chalcostibite CuSbS2 by r²SCAN+rVV10 → D_calc 5.04 g/cc, cohesive energy 3.60 eV atom⁻¹; vs experiment: density 4.959 g/cm³ (chalcostibite, natural mineral, specific gravity)
trigonal Ta2WCTe2 (P3m1) by r²SCAN+rVV10 → calculated bandgap 0.00 eV